Simulation summary

bare Al(111) surface, Co atom (in C5H5Co; bonded to 5 C, and to 4 Al of the surface) of the adsorbed product of the step Co(C5H5)(CO)* → Co(C5H5)* + CO* (earlier: CoCp(CO)2 dissociates at its bond to CO), coverage 0.91 per nm² / RPBE ΔSCF on r2SCAN+rVV10 geometries (remark: its lab check passed, but had no case like this; its calibration, in a metal, may not carry over; the product may have lower forms; less sure for a transition metal in a compound) / binding energy of the Co 2p3/2 photoemission line (zero at the Fermi level, calibrated using one measured line): 778.55 eV
bare Co(0001) surface, surface Co atom (bonded to 9 Co, and to C and Al of the adsorbate; 0.1 Å above the adsorbate-free surface's top heavy atom) beside intact adsorbed AlEt3, coverage 1.19 per nm² / PBEsol ΔSCF on r2SCAN+rVV10 geometries (remark: its lab check passed, but had no case like this; partly dissociated, with a bond stretched by over 18%; its calibration, in a metal, may not carry over; at best metastable, as a reacted form is lower; about the mean of a spin-split line) / binding energy of the Co 2p3/2 photoemission line (zero at the Fermi level, calibrated using one measured line): 778.33 eV
(111)-oriented CoSi$_{2}$ with a bare surface ending in the atomic planes Si, Co, Si, surface Co atom (bonded to H and 7 Si, and to B of the adsorbate; 0.4 Å below the adsorbate-free surface's top heavy atom) beside intact adsorbed BH3, coverage 0.91 per nm² / PBEsol ΔSCF on r2SCAN+rVV10 geometries (remark: its lab check passed, but had no case like this; its calibration, in a metal, may not carry over) / binding energy of the Co 2p3/2 photoemission line (zero at the Fermi level, calibrated using one measured line): 778.53 eV
bare Ru(0001) surface, Co atom (bonded to 10 C) of intact adsorbed CoCp2, coverage 0.99 per nm² / PBEsol ΔSCF on r2SCAN+rVV10 geometries (remark: its lab check passed, but had no case like this; may be in another magnetic state; its calibration, in a metal, may not carry over; less sure for a transition metal in a compound) / binding energy of the Co 2p3/2 photoemission line (zero at the Fermi level, calibrated using one measured line): 778.29 eV